First-principles data

Compound & Space group & System & Theory & Result \\
\hline
Si & Fd$\bar{3}$m, cubic & ordered Se-for-Si substitution (1 per 16 Si sites), neutral Si15Se cell of symmetry F-43m, in shear on (111) along [11-2], other stresses relaxed & r²SCAN & interatomic distance of the Si-Si neighbours stretched most by the load at 17.5% strain in shear 2.375 Å; interatomic distance of the Si-Si neighbours stretched most by the load at 21% strain in shear 2.386 Å; interatomic distance of the Si-Si neighbours stretched most by the load at 24.5% strain in shear 2.397 Å; interatomic distance of the Si-Si neighbours stretched most by the load at 28% strain in shear 2.407 Å; interatomic distance of the Si-Si neighbours stretched most by the load at 31.5% strain in shear 2.415 Å; interatomic distance of the Si-Si neighbours stretched most by the load at 35% strain in shear 2.425 Å \\
CoSi2 & Fm-3m & fluorite-type structure, in biaxial tension in (100), equal strains in the plane, free along its normal & r²SCAN & d(Si–Si) of the most stretched bond at a biaxial strain of 0% 2.656 Å; d(Si–Si) of the most stretched bond at a biaxial strain of 0.8% 2.678 Å; d(Si–Si) of the most stretched bond at a biaxial strain of 2% 2.709 Å; d(Si–Si) of the most stretched bond at a biaxial strain of 4% 2.763 Å; d(Si–Si) of the most stretched bond at a biaxial strain of 6% 2.816 Å; d(Si–Si) of the most stretched bond at a biaxial strain of 8% 2.869 Å \\
WSi$_2$ & I4/mmm, tetragonal & C11b structure, under a constant hydrostatic pressure of 8 GPa, in shear on (110) along [1-11], other stresses relaxed, stress and strain counted from the hydrostatic state & r²SCAN & interatomic distance of the Si-Si neighbours stretched most by the load at 0% strain in shear 2.596 Å; interatomic distance of the Si-Si neighbours stretched most by the load at 1.4% strain in shear 2.611 Å; interatomic distance of the Si-Si neighbours stretched most by the load at 3.5% strain in shear 2.637 Å; interatomic distance of the Si-Si neighbours stretched most by the load at 7% strain in shear 2.683 Å; interatomic distance of the Si-Si neighbours stretched most by the load at 10.5% strain in shear 2.733 Å; interatomic distance of the Si-Si neighbours stretched most by the load at 14% strain in shear 2.784 Å \\